Compound & Symmetry & Case & Method & Calculated maximum gap around the Fermi energy [eV] & Calculated energy gap between occupied and unoccupied states [eV] \\
\hline
ZrNa2Ge2O7 & No. 2 & point defect S_O (site 4 of 7), 1 out of 14 & HSE12 & 5.425 & 5.425 \\